Formula, Symmetry, Case, Functional, Remark, Result
"hydroxylated monoclinic ZrO2(-111), with 4.5 bridging OH per nm²", -, "reaction C4H9O2* + H* → C4H10O2 at a full inhibitor layer of butanal (bound by butanal + H* → C4H9O*; 3.0 per nm²), 1.33 nm² cell", HSE06-D3(BJ)//r²SCAN+rVV10, r2SCAN+rVV10 missed its lab check on layers' densities and losses; the reference surface relaxed to a lower form, activation energy 1.06 eV; ΔE_r (products adsorbed on the surface) 0.75 eV; ΔE_rxn to the separated products 2.53 eV; energy of desorption of the volatile product 1.78 eV
(001) silicon with HfO2 over an interlayer of SiO2, -, Si atom (bonded to 3 O at 1.66 to 1.68 Å and 1 Si at 2.56 Å; 1.5 Å from the defect's centre; 2.4 Å into the amorphous SiO2 from the Si/SiO2 interface at the channel's lower face) at an O vacancy (charge 0; 1.3 Å into the amorphous SiO2 from the Si/SiO2 interface at the channel's lower face) in a stack, HSE06, one small model of the interface, ground-state IAO charge of Si 1.41 e
"Si0.5Ge0.5(100)-(2×1), with one Cl on each dimer atom", -, "Ge2H6 adsorbed, 1.22 nm² cell, gas at 10 Pa", transition-state theory on rev-vdW-DF2//r²SCAN+rVV10, "not checked against measurements; a lower, reacted state exists; one random arrangement of the alloy", "common logarithm of the fraction of sites occupied by the intact molecule at equilibrium at 250 °C, disregarding reactions -9.9"
"surface reaction CoI2_ads → CoI_ads + I_ads on CoAl(110), Al/Co termination", -, -, harmonic transition-state theory on optB88-vdW//rev-vdW-DF2, the same calculation in rev-vdW-DF2 missed its lab check on barriers, log10 of the forward rate coefficient in s⁻¹ at 200 °C 8.9; log10 of the forward rate coefficient in s⁻¹ at 300 °C 9.5; log10 of the forward rate coefficient in s⁻¹ at 400 °C 10.0
reaction Ti(CH3CH(CH2)CH3)(CH3)Cl2* → Ti(CH3C(CH2)CH3)(CH3)Cl2* + H* on Al-terminated γ-TiAl(110), -, -, r²SCAN+rVV10//rev-vdW-DF2, the same calculation in rev-vdW-DF2 missed its lab check; the slab's lower magnetic state isn't used; further bonds break past the saddle, E_a from the adsorbed reactant 0.90 eV
LaIr5, P6/mmm, r2SCAN structure, LAK, -, ⟨v_F⟩ 4.40 ×10⁵ m/s
Ge, Fd-3m, "Sn_Ge at the perfect screw dislocation, Burgers vector 1/2⟨110⟩, line along ⟨110⟩, core structure: glide set, reconstructed with a double period, one defect per 16.1 Å of line", HSE06 on r²SCAN geometries, the same calculation in r2SCAN missed its lab check in Si; an electronic state is unsure, "dislocation binding energy of the defect with charge 0, positive if attractive 0.21 eV"
"process e⁻ + InH(OH)2 → InH(OH)⁻ + OH (DEA, gas phase)", -, -, r²SCAN-D4//ωB97X-D3(BJ), not checked against measurements, "E_th (thermochemical, 0 K) 1.96 eV"